DFT results

(110) face of CsCl-type OsAl with an isolated H adatom in each surface cell, in-plane cell area 102 Å² by r²SCAN (remark: the bare face reconstructs in this cell) → mean Os-H bond length between added atoms and substrate 1.63 Å